According to v2-sregTM, LaZnGa₃ in No. 119 (+5.4% shear deformation between [100] and [001]) has a density of states within about 0.2 eV of the Fermi energy of 0.252 states/eV per atom.
At the HSE06 level, Sn2GeTe3 in Immm shows a theoretical band gap E_g of 0.29 eV.
According to r2SCAN+SOC, Ba₃Mg₃In₂Ga in No. 189 has an enthalpy of formation of -0.32 eV atom⁻¹.
According to SevenNet-0 (machine-learned potential), BaBi₂Al₂O₇ in No. 155 (ε = -3% along [0001], all other strain components zero) has a ΔE vs. the undeformed cell of 4.013 meV atom⁻¹ and a uniaxial stress (tension positive) of -2.336 GPa.
At the HSE06 level, ordered Cd₀.₅Zn₀.₅Se₀.₇₅Te₀.₂₅ in No. 5 shows a theoretical band gap E_g of 1.72 eV.
At the PET-OMAD-S (machine-learned potential) level, Sn₂MgO₃ in No. 31 (under biaxial strain of +1% in the (001) plane) shows a volume of 19.0 A^3/atom.
According to r2SCAN+rVV10, CSe₂ in No. 194 has a 589 nm reflectivity of 41.46 %, a refractive index at 589 nm of 3.340, a k at 589 nm of 1.996, a refractive index at 193 nm of 0.820 and a k at 193 nm of 2.499.
At the HSE06 level, CaNiN in No. 131 shows an elastic stiffness constant C33 of 154.1 GPa, an elastic stiffness constant C44 of 44.76 GPa, a Poisson's ratio (Hill) of 0.283, a longitudinal wave velocity of the polycrystalline aggregate of 6.741 km s⁻¹, a transverse elastic wave velocity in the polycrystal of 3.710 km s⁻¹ and a Debye temperature from elastic constants of 503.6 K.
At the SevenNet-l3i5 (machine-learned potential) level, La₂Y₄Li₅Ag in No. 139 shows a volume of 26.7 A^3/atom.
According to PET-OMAD-S (machine-learned potential), Mg2HfPb in P4/mmm has a volume of 21.5 A^3/atom.
At the r2SCAN level, Hf₃PdSi₃ in No. 12 shows a density of states within about 0.4 eV of the Fermi energy of 0.384 states/eV per atom.
At the r2SCAN+rVV10 level, Rh2NiAg3 in C2/m shows an enthalpy of formation of 0.27 eV atom⁻¹.